DFT results

- Si2GeN4 (space group P2_1/m), uniaxial strain ε = -1% along [100]: GGA-PBE (remark: doubtful: it includes the strain energy of another functional's geometry) strain energy per atom 3.372 meV per atom
- Sn3SeTe2 (space group P-3m1), -1.2% biaxial strain in the (0001) plane: GGA-PBEsol strain energy per atom 1.884 meV per atom, half-trace of the in-plane stress tensor (compression negative) -0.860 GPa
- Ta5NbN6 (space group P-6), uniaxial strain ε = -2.4% along [11-20]: PET-OMAD-S (machine-learned potential) strain energy per atom 7.732 meV per atom, uniaxial tensile stress (negative in compression) -8.982 GPa
- A15 Ti3Ir (space group Pm-3n), uniaxial strain ε = -0.8% along [111]: PET-MAD-S 1.6 (machine-learned potential) strain energy per atom 0.434 meV per atom, uniaxial tensile stress (negative in compression) -1.052 GPa
- MnFe2Ni3 (space group Pmmm), ε_biax = +0.75% in the (100) plane: MEAM (force field) strain energy per atom 1.303 meV per atom, half-trace of the in-plane stress tensor (compression negative) 2.382 GPa
- Cd2HgSeTe2 (space group P3m1), +1.5% biaxial strain in (0001), no Poisson relaxation: PET-MAD-S 1.6 (machine-learned potential) strain energy per atom 4.089 meV per atom, half-trace of the in-plane stress tensor (compression negative) 1.261 GPa
- InAlSb2 (space group R3m), under +2.25% shear between [1-100] and [0001]: PBEsol+D3 strain energy per atom 1.085 meV per atom, τ 0.485 GPa
- SnPt2S3Se3 (space group P3m1), -0.75% uniaxial strain along [11-20]: rev-vdW-DF2 strain energy per atom 0.486 meV per atom, uniaxial tensile stress (negative in compression) -0.965 GPa
- InGa3O6 (space group Cm), uniaxial strain ε = +0.75% along [010]: GFN1-xTB (tight binding) strain energy per atom 0.392 meV per atom, uniaxial tensile stress (negative in compression) 1.397 GPa
- FeCoAs2 (space group Pmn2_1), ε_biax = +1.2% in the (001) plane: PET-OMAD-S (machine-learned potential) strain energy per atom 3.551 meV per atom, half-trace of the in-plane stress tensor (compression negative) 3.606 GPa
- TaPt3S2Se6 (space group Pm), -1% biaxial strain in the (010) plane: PBE+D3(BJ) strain energy per atom 1.442 meV per atom, half-trace of the in-plane stress tensor (compression negative) -1.145 GPa
- Mn2FeZnC (space group P4/mmm), +1.6% uniaxial strain along [001], other dimensions held: MACE-MPA-0 (machine-learned potential) strain energy per atom 3.116 meV per atom, uniaxial tensile stress (negative in compression) 5.323 GPa
- HfPtSe4 (space group P2/m), ε_biax = +0.8% in the (100) plane: MACE-MPA-0+D3(BJ) (machine-learned potential) strain energy per atom 0.827 meV per atom, half-trace of the in-plane stress tensor (compression negative) 0.734 GPa
- BaSrTi2O6 (space group Amm2), +3% biaxial strain in (001), no Poisson relaxation: PET-MAD-S 1.6 (machine-learned potential) strain energy per atom 25.35 meV per atom, half-trace of the in-plane stress tensor (compression negative) 10.09 GPa
- TiV2NbO8 (space group Cmmm), ε_biax = -1.5% in the (001) plane: PET-OMat-S (machine-learned potential) strain energy per atom 4.413 meV per atom, half-trace of the in-plane stress tensor (compression negative) -4.208 GPa
- zinc-blende SiGe (space group F-43m), +0.5% biaxial strain in the (001) plane: Tersoff (force field) strain energy per atom 0.504 meV per atom, half-trace of the in-plane stress tensor (compression negative) 0.756 GPa